Simulation summary

Within DFT-r2SCAN, an O atom (bonded to 2 In, 1 Ga and 1 Zn; 2.91 Å from the defect) at interstitial H (charge -1; as a hydroxyl; nearest metals Ga at 2.3 Å, In at 2.4 Å, In at 2.6 Å, Zn at 2.7 Å and In at 2.9 Å) in amorphous 2:1:2 indium-gallium-zinc oxide (remark: not checked against measurements; a learned potential made the glass; metals trap two of the electrons, and in HSE06 such forms are almost never as stable as charge +1; without the cell's charged background, about 0.2 eV higher per unit of positive charge; with the core hole its sign may differ) is found to have an O 1s binding energy shift in the initial-state approximation, relative to the O mean in the pristine film of -0.03 eV and an O 1s binding energy shift without final-state effects, relative to the same atom in the absence of the defect of -0.12 eV.